Calculated properties

When ClGeH3 (Cmc21) (at the lattice parameters of SiH3Cl) is calculated with r2SCAN+rVV10 (remark: doubtful), the hole eff. mass (directional harmonic avg.) is 1.593 m_0.
We ran optB88-vdW on Bi2S9Sb2Sc2 (Cm) and found that its hole eff. mass (directional harmonic avg.) is 0.512 m_0.
We ran GLLB-SC on an ultrathin sheet of InSe (-0.8% uniaxial strain along the shortest lattice vector) (remark: doubtful) and found that its hole eff. mass (directional harmonic avg.) is 4.104 m_0.
We ran PBEsol on Mg6SeTe5 (C2/m) (-3.6% strain applied along the [010] axis) (remark: doubtful: the gap is so narrow that the bands may be inverted) and found that its hole eff. mass (directional harmonic avg.) is 0.294 m_0.
When Al3GaSe6 (Cm) (+3% (001) biaxial strain, out-of-plane dimension fixed) is calculated with LDA, the hole eff. mass (directional harmonic avg.) is 0.602 m_0.
When Ga2Se2Te (P1) (+2.4% (001) biaxial strain, out-of-plane dimension fixed) is calculated with r2SCAN, the hole eff. mass (directional harmonic avg.) is 0.399 m_0, the energy relative to the unstrained structure is 6.552 meV atom⁻¹ and the avg. in-plane stress (+ = tension) is 1.589 GPa.
We ran r2SCAN on O4SnSr2 (P42/ncm) and found that its hole eff. mass (directional harmonic avg.) is 1.897 m_0.
When BeMgMn2Te4 (Cm) (under uniaxial strain of +4.5% in the [010] direction, other dimensions fixed) is calculated with PBEsol, the hole eff. mass (directional harmonic avg.) is 1.055 m_0, the largest on-site spin moment is 4.189 μB, the energy relative to the unstrained structure is 10.30 meV atom⁻¹ and the uniaxial stress σ (positive in tension) is 2.545 GPa.